DFT results

Formula, Symmetry, Theory, Remark, Mixing energy relative to Ta5W3 and Ag5W3 in the Im-3m structure [meV atom⁻¹]
Ag4 Ta1 W3, "Im-3m, No. 229", PET-OMat-S (machine-learned potential), doubtful: the cell and its end members may not have kept one structure, 213.1